{"formula": "C", "sg": "Fd-3m", "case": "interstitial C, charge +1, spin 1/2, about D2 symmetry, nucleus: C with 4 C at 1.52 to 1.55 Å, 2.45 Å from the atom with the most spin, mean of 4 alike", "xc": "DD-PBE0 on HSE06 geometries", "isotropic ¹³C hyperfine coupling constant [MHz]": 4.87, "axial component b of the carbon-13 hyperfine tensor (A∥ = a + 2b) [MHz]": 0.77, "atomic spin population (Voronoi partitioning) [electrons]": 0.001}
{"formula": "gas-phase DI process e⁻ + TiCl2(NH2)2 → 2e⁻ + TiCl2(NH2)⁺ + NH2", "xc": "PBE0-D3(BJ)//ωB97X-D3(BJ)", "remark": "not checked against measurements", "thermodynamic energy threshold E_thr at 0 K [eV]": 11.42}
{"formula": "gallium arsenide", "case": "C interstitial defect, charge +1, spin 1/2, about C2v symmetry, nucleus: Ga with 1 C at 1.90 Å and 2 As at 2.36 Å, 1.9 Å from the atom with the most spin", "xc": "DD-PBE0 on HSE06 geometries", "atomic spin population (Voronoi partitioning) [electrons]": -0.001}
{"formula": "amorphous In-Ga-O with In:Ga = 2:1", "case": "O atom (neighbours Ga at 1.79 Å (which has 4 O), Ga at 1.80 Å (4 O); 2.17 Å from the defect) at an O vacancy holding one H (charge +1; as H on metal; the missing O was bonded to 2 In and 1 Ga; nearest metals In at 1.9 Å, In at 2.1 Å, Ga at 2.6 Å, Ga at 3.1 Å and Ga at 3.3 Å)", "xc": "HSE06 ΔSCF on r2SCAN geometries", "remark": "not checked against measurements; a learned potential made the glass; without the cell's charged background, about 0.2 eV higher per unit of positive charge", "O 1s core-level shift (CLS) from the mean O binding energy in the pristine film [eV]": -0.63}
{"formula": "amorphous InGaZnO4 with 6.9 OH per nm²", "case": "Al atom (bonded to O and 2 C, and to O of the surface) of intact adsorbed AlMe2(OiPr), coverage 0.86 per nm²", "xc": "HSE06 ΔSCF on r2SCAN+rVV10 geometries", "remark": "not checked against measurements; one small patch, and a learned potential made the glass; the surface is metastable, as it has a lower form; a bond of the surface opens", "Al 2p3/2 XPS chemical shift with respect to Al bound to O and 2 C in gas-phase dimethylaluminium isopropoxide [eV]": -1.79}
{"formula": "6-atom Sb cluster supported on α-cristobalite SiO2(101) with a single-silanol density of 4.9 nm⁻²", "case": "lowest-energy structure found, unreacted with the surface", "xc": "GGA-PBEsol", "remark": "the same calculation in r2SCAN+rVV10 missed its lab check", "−E_form per atom of the adsorbed cluster, relative to isolated adatoms (positive = stable) [eV]": 2.57, "energy to remove one atom from the cluster as an isolated adatom [eV]": 3.13, "average energy per atom needed to remove all atoms of the cluster from the surface to vacuum as free atoms [eV]": 2.61, "splitting energy into 4-atom + 2-atom adsorbed clusters [eV]": 1.33, "splitting energy into 3-atom + 3-atom adsorbed clusters [eV]": 3.02}
{"formula": "H_i near the interface of Al0.25Ga0.75N grown pseudomorphically on GaN(0001)", "case": "5.0 Å into the Al0.25Ga0.75N from interface 1, the Ga face, (0001), of GaN against Al0.25Ga0.75N, bonded to 1 Ga + 1 N at charge +1, bonded to 1 Al + 2 Ga at charge -1", "xc": "r2SCAN meta-GGA", "remark": "one site in one model; one charge is only metastable; the same calculation in HSE06 missed its lab check", "E(+1/0) − E_V, with E_V of GaN [eV]": 3.00}
{"formula": "Pt", "sg": "Fm-3m", "case": "cleavage through a sheet of Ru on Pt sites in the (111) plane, 3.72 Ru per nm² or 1 per 4 primitive cells of the plane, neutral cell, cut between atomic planes 2.27 Å apart", "xc": "RPBE on rescaled r2SCAN geometries", "remark": "not checked against measurements", "change in rigid work of separation per Ru atom relative to the pure crystal [eV]": 0.61, "ideal cleavage strength (rigid separation, estimated at the opening where the r2SCAN stress peaks) [GPa]": 25.9, "relative change in peak traction compared with the pure crystal, estimated at the r2SCAN peak opening [%]": 10.4}
{"formula": "ruthenium", "sg": "P63/mmc, #194", "case": "under uniaxial strain perpendicular to (0001), in-plane lattice parameters fixed", "xc": "r2SCAN meta-GGA", "remark": "past the first instability in r2SCAN", "relative change in volume ΔV/V_0 under 9% tensile strain [%]": 9.0, "relative change in volume ΔV/V_0 under 12% tensile strain [%]": 12.0, "relative change in volume ΔV/V_0 under 15% tensile strain [%]": 15.0, "relative change in volume ΔV/V_0 under 18% tensile strain [%]": 18.0, "relative change in volume ΔV/V_0 under 21% tensile strain [%]": 21.0, "relative change in volume ΔV/V_0 under 24% tensile strain [%]": 24.0}
{"formula": "reaction Ni(iPr-dad)2(g) + 2 SiH2Cl2(g) → NiSi(s) + SiCl2(g) + 2 CH3CN(g) + 5 C2H2(g) + 2 HCN(g) + 8 H2(g) + 2 HCl(g)", "case": "iPr-dad: 1,4-diisopropyl-1,4-diazabutadiene", "xc": "RPBE//rev-vdW-DF2", "remark": "this method missed its lab check, putting depositions too far uphill", "electronic contribution to the reaction energy [eV]": 18.39, "Δ_rG at 200 °C, p_i = 1 bar for every gas [eV]": 3.91, "Δ_rG at 300 °C, p_i = 1 bar for every gas [eV]": 1.40, "Δ_rG at 400 °C, p_i = 1 bar for every gas [eV]": -1.13}
{"formula": "Ti-substituted Pca2₁ ZrO2, 9.38% of cation sites", "case": "stress-free, single Zr29Ti3O64 special quasirandom structure, collective polarization reversal through the Pbcm intermediate with oxygen crossing the cation planes", "xc": "GGA-PBEsol", "remark": "not checked against measurements", "transition-state energy for polarization switching, relative to the initial polar state [meV per formula unit]": 117.5, "ΔE between final and initial polarization states, E_final − E_initial, with dopants kept on their original sites [meV per formula unit]": 0.4, "½ΔP on switching, c-axis component [μC/cm2]": 71.1}
{"formula": "the aqueous reaction H2O2 + Ta(O)(OH)2(NHTa(O)(OH)2) → Ta(O)(OH)2(NH2) + Ta(O)(OH)2(OOH)", "case": "undissociated molecules at 1 mol/L in pure water, no explicit solvent", "xc": "ωB97M-V/SMD//B3LYP-D4", "remark": "checked against only a few measurements", "ΔG of reaction (25 °C) [kJ mol⁻¹]": -25.6, "change in electronic energy on reaction [kJ mol⁻¹]": -30.3}
{"formula": "monoclinic (P21/c) Hf0.5Zr0.5O2 with La on 6.25% and Ga on 6.25% of cation sites and compensating vacancies on 3.12% of O sites", "case": "fully relaxed, single Hf14Zr14La2Ga2O62 SQS", "xc": "r2SCAN meta-GGA", "remark": "not checked against measurements", "min(a_pc, b_pc, c_pc) [Å]": 5.150, "pseudocubic lattice parameter b_pc, with a_pc ≤ b_pc ≤ c_pc [Å]": 5.206, "longest pseudocubic lattice parameter [Å]": 5.319}
{"formula": "the gas-phase reaction SiH2F2 → SiHF + HF", "xc": "optB88-vdW//PBE0-D3(BJ)", "remark": "not checked against measurements", "enthalpy of reaction at 298 K [kJ mol⁻¹]": 332.1}
{"formula": "amorphous In-Zn-O with In:Zn = 5:1", "case": "O atom (bonded to 3 In and 1 Zn at 2.05 to 2.30 Å), quenched sample no. 1, free of defects", "xc": "HSE06 on r2SCAN geometries", "remark": "such values missed their lab check; a learned potential made the glass", "¹⁷O quadrupole coupling C_Q (eQV_zz/h) [MHz]": 3.02}
{"formula": "two-atom system of uncharged N and Re in free space", "case": "lowest electronic state found, head-on collision, vs. center-of-mass energy", "xc": "scalar-relativistic PBE0", "remark": "not checked against measurements; lacks spin-orbit coupling, which matters here", "distance of closest approach at 1 eV [Å]": 1.304, "distance of closest approach at 3 eV [Å]": 1.269, "distance of closest approach at 10 eV [Å]": 1.182, "distance of closest approach at 30 eV [Å]": 1.044, "distance of closest approach at 100 eV [Å]": 0.850}